Ti4TaAl5 in P4/mmm | EAM (force field) (remark: doubtful: it relaxed to a cell whose proportions differ from the given one's by over 8%) | lowest optical phonon at the zone centre (negative if imaginary): 31.48 cm⁻¹
GaAl4P4As in Imm2 | DFT-PBEsol | lowest optical phonon at the zone centre (negative if imaginary): 76.48 cm⁻¹
rhombohedral La4InGa3 intermetallic in #166 | PET-MAD-S 1.6 (machine-learned potential) | lowest optical phonon at the zone centre (negative if imaginary): 39.14 cm⁻¹
monoclinic Hf2PtGa2 intermetallic in #12 | DFT-PBEsol | lowest optical phonon at the zone centre (negative if imaginary): 66.54 cm⁻¹
monoclinic SnSi8C in #8 | DFT-PBEsol | lowest optical phonon at the zone centre (negative if imaginary): 68.02 cm⁻¹
Pt5Ni4 in I4/mmm | MEAM (force field) | lowest optical phonon at the zone centre (negative if imaginary): 92.84 cm⁻¹
tetragonal IrCuO4 (iridium copper oxide) in #109 | DFT-PBEsol | lowest optical phonon at the zone centre (negative if imaginary): 123.5 cm⁻¹
tetragonal Hf2WSi2 (hafnium tungsten silicide) in #127 | DFT-PBEsol | lowest optical phonon at the zone centre (negative if imaginary): 72.80 cm⁻¹